| crystal | space group | system | functional | remark | formation energy per atom [eV per atom] | experimental value |
|---|---|---|---|---|---|---|
| Eu₄NaB₃N₆ | Im-3m, cubic | - | PBE+U | - | -1.20 | - |
| Tl₃Cl₂I | P-6m2, hexagonal | - | MACE-MPA-0 (machine-learned potential) | - | -0.99 | - |
| L12 AgPt₃ | - | - | PET-OMAD-S (machine-learned potential) | - | 0.03 | - |
| Ta2NbCN2 | P3m1 | - | GGA-PBE | - | -0.88 | - |
| ZrBa₂Si₂O₈ | P4bm, tetragonal | - | WC | doubtful: it includes the strain energy of another functional's geometry | -3.17 | - |
| Al₄Cu₂NiAg | Pmmm, orthorhombic | - | PET-OMat-S (machine-learned potential) | - | -0.24 | - |
| Cd₂MgSeTe₂ | Cm, monoclinic | - | r2SCAN+D4 | - | -0.79 | - |
| ZrHf₄Ta₃Si₈ | Pmm2, orthorhombic | - | GGA-PBEsol | doubtful: it includes the strain energy of another functional's geometry | -0.44 | - |
| SnWTe₄ | P3m1, trigonal | - | r2SCAN meta-GGA | doubtful: it includes the strain energy of another functional's geometry | 0.09 | - |
| C15 Au₂Na | - | - | SevenNet-l3i5 (machine-learned potential) | - | -0.37 | - |
| Zr2SnPtS8 | C2/c | - | revPBE | doubtful: it includes the strain energy of another functional's geometry | -0.87 | - |
| Ti2NbN3 | Pmmm | - | PET-MAD-S 1.6 (machine-learned potential) | - | -1.71 | - |
| BiSnSbS₄ | I-4m2, tetragonal | - | PET-OMAD-S+D3(BJ) (machine-learned potential) | - | -0.41 | - |
| CrLuGe₂ | Cmcm, orthorhombic | - | GGA-PBEsol | - | -0.23 | - |
| ZnAuMn₂ | P4/mmm, tetragonal | - | GGA-PBE | not the ground state | 0.04 | - |
| rock-salt TiN | - | - | vdW-DF | doubtful: it includes the strain energy of another functional's geometry | -1.92 | formation enthalpy -337.9 kJ/mol (B1, 298.15 K) |
| TaNbCSi | R3m, rhombohedral | - | vdW-DF | doubtful: it includes the strain energy of another functional's geometry | -0.38 | - |
| CoNi2Cu2 | R3m | - | GGA-PBEsol | - | 0.04 | - |
| Ag₄MgSb₂ | R-3m, rhombohedral | - | GGA-PBE | - | -0.04 | - |
| BiCa₂Br | P-6m2, hexagonal | - | PET-OMat-S (machine-learned potential) | - | -1.23 | - |
| Y2InN3 | Immm | - | GGA-PBEsol | doubtful: it includes the strain energy of another functional's geometry | -1.17 | - |
| AlMn | Pm-3m, cubic | - | DFT-LDA | not the ground state; doubtful: it includes the strain energy of another functional's geometry | 0.01 | AlMn (phase not stated): formation enthalpy -43.4 kJ/mol |
| GaLiSe₂ | Ima2, orthorhombic | - | PBEsol+D3(BJ) | doubtful: it includes the strain energy of another functional's geometry | -0.78 | - |
| Zr₃HfN₄ | P-3m1, trigonal | ordering with P-3m1 symmetry, 12% of pairs unlike | RPBE | - | -1.72 | - |